DFT (r2SCAN) run on AuTl5Te2 (gold thallium telluride) (I4/mcm, tetragonal), NSP calculation finished: mean atomic volume = 31.9 A^3/atom
r2SCAN+rVV10 run on KSb2Cl7 (Ima2, orthorhombic) finished: E_form = -1.32 eV/atom
DFT (r2SCAN) run on LaRh5As3 (lanthanum rhodium arsenide) (Cmcm, orthorhombic) finished: ρ_calc = 9.40 g/cc, energy relative to the most stable decomposition products = 75 meV atom⁻¹, E_coh per atom = 5.16 eV/atom, total density of states (TDOS) at EF = 0.47 per eV per atom
DFT (r2SCAN) run on intermetallic Mn3NiZnGa (P3m1, trigonal) finished: ρ_calc = 7.25 g/cc, energy relative to the most stable decomposition products = 26 meV atom⁻¹, E_coh per atom = 3.31 eV/atom, total density of states (TDOS) at EF = 0.34 per eV per atom
DFT (r2SCAN) run on BaIr2P2 (barium iridium phosphide) (I4/mmm, tetragonal) finished: E_form = -0.98 eV/atom
r2SCAN+U+rVV10 run on TiTeCl2 (C2/m, monoclinic) finished: E_form = -1.37 eV/atom
DFT (r2SCAN) run on intermetallic Ir5Cu3 (P-6m2, hexagonal) finished: ρ_calc = 17.81 g/cc, energy relative to the most stable decomposition products = 55 meV atom⁻¹, E_coh per atom = 5.86 eV/atom, total density of states (TDOS) at EF = 0.68 per eV per atom
DFT-PBEsol run on MnTeO3 (Pnma, orthorhombic) finished: maximum local moment m_max = 3.97 μB, magnetization = 0.00 T, magnetic energy difference ΔE = E_other − EFM (lowest-energy other order) = -81 meV per magnetic atom
DFT-PBE run on Ta2Nb4Si3 (tantalum niobium silicide) (I4/mcm, tetragonal) finished: ρ_calc = 9.22 g/cc, energy relative to the most stable decomposition products = 26 meV atom⁻¹, E_coh per atom = 7.01 eV/atom, total density of states (TDOS) at EF = 0.63 per eV per atom
DFT (r2SCAN) run on Li3Ta2S4Cl (R-3m, rhombohedral) finished: mean atomic volume = 15.7 A^3/atom
DFT (r2SCAN) run on 12R-BaCrO3 (R-3m, rhombohedral) finished: E_form = -2.64 eV/atom
r2SCAN+rVV10 run on Mo3N4S7Cl4 (P1, triclinic) finished: mean atomic volume = 23.2 A^3/atom